First-principles data

Crystal & Case & Method & Beta angle of the monoclinic unit cell [degrees] & V/N$_{cation}$ [Å3] \\
\hline
monoclinic (P21/c) HfO$_{2}$ with Al on 6.25% of cation sites and H on 3.12% of anion sites & zero stress, one Hf$_{30}$Al$_{2}$O$_{62}$H$_{2}$ special quasirandom structure (SQS) & r2SCAN+rVV10 & 99.6 & 33.93 \\